Calculated properties

1. SrCu2O4 in I41/a, O vacancy, in equilibrium with the phases into which the crystal would decompose: r²SCAN with HSE06 band edges (remark: further charges may be stable) defect formation energy at the valence band maximum (q = +2) -1.38 eV, defect formation energy at the valence band maximum (q = +1) -0.68 eV, defect formation energy at the valence band maximum (q = 0) 0.89 eV